compound; space group; case; functional; remark; result
HfO2 (polar orthorhombic, Pca2_1) co-doped with Y on 3.12% and Sc on 3.12% of cation sites, with charge-compensating vacancies on 1.56% of the O sublattice; -; zero stress, single Hf30YScO63 SQS, single domain, axis 1 ∥ long axis, axis 3 ∥ P (fluorite reference); PBEsol; not checked against measurements; "elastic constant C11 375 GPa; elastic constant C22 384 GPa; elastic constant C33 382 GPa; elastic constant C23 130 GPa; elastic constant C13 118 GPa; elastic constant C12 150 GPa"
tungsten mononitride; Pm-3m; molybdenum hopping between interstitial positions; PBEsol on r²SCAN geometries; "not checked against measurements; a lower path may be missing"; "migration energy for three-dimensional diffusion 5.64 eV; transition-state solution energy of Mo, highest saddle, vs. elemental bulk Mo 5.68 eV"
NiAs-type PtSb; P63/mmc; r2SCAN structure; LAK + Boltzmann transport with a constant mean free path; the same calculation in r2SCAN missed its lab check; "weak-field ordinary Hall coefficient at 295 K with the magnetic field along the a axis -1.08 ×10⁻¹⁰ m³/C; weak-field ordinary Hall constant at 295 K for a c-axis field (positive if hole-like) -2.52 ×10⁻¹⁰ m³/C; orientationally averaged weak-field ordinary Hall coefficient at 295 K -1.56 ×10⁻¹⁰ m³/C"
Hf0.5Zr0.5O2 (polar orthorhombic, No. 29) doped with Sc on 6.25% of cation sites and F on 3.12% of anion sites; -; zero stress, single Hf15Zr15Sc2O62F2 SQS, single domain, axis 1 ∥ long axis, axis 3 ∥ P (fluorite reference); r²SCAN; not checked against measurements; "stress-form piezoelectric constant (e33) -1.26 C m⁻²; stress-form piezoelectric constant (e31) -1.81 C m⁻²; stress-form piezoelectric constant (e32) -1.60 C m⁻²; stress-form piezoelectric constant (e15) -0.31 C m⁻²; stress-form piezoelectric constant (e24) 0.61 C m⁻²"
WC; P-6m2; free-standing 0.43 nm thick (0001) film, 3 atomic layers, both faces W-terminated; RPBE on rescaled r²SCAN geometries; not checked against measurements; "formation energy per atom relative to the bulk compound at 0 K (chemical potential of excess atoms taken from tungsten metal) 0.953 eV/atom; surface energy per nominal area at 0 K (excess atoms referenced to W metal) 3.07 J/m²"
transition structure for forming ScCl2 and SiH3Cl from ScCl3 and SiH3 by gas-phase abstraction; -; doublet reaction channel; ωB97X-D3(BJ); -; "magnitude of the imaginary vibrational frequency 112 cm^-1; length of the additional Sc-Si bond between the two reactants 2.84 Å; MBO(Sc–Si) for the additional bond between reactants 1 and 2 0.43; sum of Hirshfeld atomic charges Σq over the fragment from reactant 1 -0.17 e; net spin population on the first reactant fragment 0.70"
H at the Cu/TaN coincidence phase boundary, (111) plane of Cu against the Ta-terminated (0001) plane of WC-type TaN; -; solute coverage 1 atom per 0.66 nm², 4:3 coincidence cell, 30° rotation, TaN strained -0.6% and -0.6%; RPBE; "not checked against measurements; an idealized interface, with no sites tried inside the TaN"; E_seg,min (from a bulk Cu interstitial site, negative if bound) -0.65 eV
sapphire (aluminum(III) oxide); -; Au_i defect, μ_i = μ_i(pure element) for every species; HSE06; "a lower state may be missing; an unsure finite-size correction; the guest may have taken a host atom's site; not checked against measurements"; defect formation energy of the +5 charge state for E_F at the valence band edge 0.25 eV
β-trisilicon tetranitride; P6_3/m; O_i-O_N complex, q = 0, S = 1/2, 3-fold coordinated N site with a mean Si–N distance of 1.73 Å, approximate Cs symmetry; r²SCAN on HSE06 geometries; -; "total net spin on nitrogen atoms 0.40 electrons; total net spin on oxygen atoms 0.61 electrons; total net spin on silicon atoms -0.01 electrons"
ZnEt2 adsorbed on bare Al(111); -; coverage 0.91 per nm², intact; rev-vdW-DF2; at best metastable, as a reacted form is lower in r2SCAN+rVV10; d_min(Zn_ads-Al_surf) 2.62 Å
Mo(110)-(2×1)-O (θ = 1/2, 3-fold hollow sites); -; O atom (bonded to C and Hf, and to 2 Mo of the surface) of intact adsorbed Hf(OMe)4, adsorbed at a surface density of 0.89 × 10¹⁴ per cm²; RPBE ΔSCF on r²SCAN+rVV10 geometries; not checked against measurements; core-level O 1s binding-energy shift (relative to O bonded to C and Hf in gaseous Hf(OMe)4, after adding the adsorbate-free surface's work function) -0.42 eV
gaseous AsCl2(OtBu)⁻; -; doublet, anion of: (tert-butoxy)dichloroarsine; ωB97X-D3(BJ); -; "As–Cl distance (center to ligand) 2.497 Å; As–O separation 1.765 Å; θ(Cl–As–Cl) 163 deg; bond angle ∠(Cl–As–O) 92 deg"
amorphous gallium-zinc oxide (5:1 Ga:Zn); -; "Ga atom (neighbours O at 1.82, 1.84 and 1.86 Å; nearest metal Ga at 2.77 Å; 1.89 Å from the defect) at an O vacancy (charge +1; the missing O was bonded to 2 Ga and 1 Zn; nearest metals Ga at 1.9 Å, Ga at 1.9 Å, Zn at 2.6 Å, Ga at 3.1 Å and Ga at 3.3 Å)"; LAK on r²SCAN geometries; "not checked against measurements; a learned potential made the glass; the isotropic part lacks core polarization; this form is never the stable one in HSE06"; "isotropic average Tr(A)/3 of the ⁶⁹Ga hyperfine tensor 754 MHz; ⁶⁹Ga principal hyperfine coupling (smallest in magnitude) 693 MHz; intermediate-magnitude ⁶⁹Ga A-tensor principal component 697 MHz; largest-magnitude ⁶⁹Ga A-tensor principal component 873 MHz"
gas-phase reaction Ba(OMe)2 → Ba(OMe) + OMe; -; -; CCSD(T)//PBE0-D3(BJ); not checked against measurements; enthalpy of bond dissociation at 298 K 380.7 kJ mol⁻¹
Ru (0001), bare; -; "reaction HfCp2Cl2 → C10H9Cl2Hf* + H* (by C-H scission; HfCp2Cl2 = dichlorobis(cyclopentadienyl)hafnium) at a full inhibitor layer of acetic acid (bound by AcOH → C2H3O2* + ½ H2; 7.6 per nm²), less one molecule per cell,, in-plane cell area 1.57 nm², pressure of the gas 10 Pa"; transition-state theory on optB88-vdW//r²SCAN+rVV10; "not checked against measurements; with estimated vibrations"; base-10 logarithm of the unimolecular rate constant from the adsorbed state in s⁻¹ at 250 °C -12.3
HfO2 (polar orthorhombic, Pca2_1) co-doped with Y on 6.25% and Si on 3.12% of cation sites, with charge-compensating vacancies on 1.56% of the O sublattice; -; 0 GPa, Hf29Y2SiO63 quasirandom supercell, single configuration; r²SCAN; -; "average clamped static dielectric constant 21.9; ε_11^S (static, a = long axis) 19.0; b-axis static k value at fixed strain 23.5; static dielectric constant along the polar c axis at fixed strain 23.3"